Computed values

Q: What does PBEsol give for the (001) surface of LaZnGa3 (P21/m) (5.7 Å film) (remark: doubtful)?
A: The workfunction is 3.70 eV.

Task: estimate the vdW-DF2 result for the (101) face of tetragonal Co3PdNi2 (#123) (4.9 Å slab).
Answer: workfunction 4.85 eV

Task: estimate the r²SCAN result for the (10-10) surface of Y3IrAg2 (P-3m1) (4.3 Å film).
Answer: workfunction 3.02 eV

Task: estimate the r²SCAN result for the (11-20) face of rhombohedral Sc4PdZnGa2 (#166) (7.0 Å slab).
Answer: workfunction 3.96 eV

Q: What does MS-PBEl give for the (10-10) face of hexagonal Ca6NiSb2 (#189) (7.1 Å slab)?
A: The workfunction is 2.74 eV.

Q: What does PBEsol give for the (100) face of tetragonal ZrIrPtZn (#119) (4.1 Å slab)?
A: The workfunction is 4.29 eV.

Q: What does HSE06 give for a (10-10) thin film of WTi2O6 (slab thickness of about 13 Å, indexed in the ordered cell, Ti atoms nearest the surface replaced with Mo) (remark: doubtful)?
A: The workfunction is 3.14 eV.

Q: What does HSE06 give for the (100) face of monoclinic Co2Pt2Ni3 (#12) (8.0 Å slab)?
A: The workfunction is 4.27 eV.